[LDA] fluorite-type cobalt disilicide (111) (space group Fm3̄m, no. 225), 15.3 Å slab: vacuum work function = 5.25 eV [experimental value: CoSi2 (Fm-3m): work function 4.4 eV (approximate mid-value of reported values)]
[r²SCAN] InGaAlAs3 (space group P3m1), Hg substituting for Ga, 1 in 4: lattice constant a = 4.123 Å, length of lattice vector c = 10.19 Å, avg. dopant–NN distance (4 neighbors) = 2.628 Å, volumetric strain based on volume per atom = 1.612 %